Calculated properties

CaMg5P4 (calcium magnesium phosphide) [P-3m1, trigonal] was studied in BEEF-vdW, where its energy of formation equals -0.82 eV/atom.
Within HSE06, a substitutional Sn impurity at the As site (site 1 of 2) in ordered GaAs0.75Sb0.25 [Pmm2, orthorhombic] (1 of 12 replaced) (remark: doubtful: it includes the strain energy of another functional's geometry) is found to have a substitution energy of 1.74 eV.
The (010) surface plane of Ca2PbSnO6 (calcium lead tin oxide) [P2_1/c, monoclinic] (thickness t = 11.6 Å) was studied in HSEsol, where its calculated band gap equals 2.31 eV.
intermetallic CoRuCuAl3 [I4/mmm, tetragonal] was studied in PBEsol, where its energy of formation equals -0.52 eV/atom.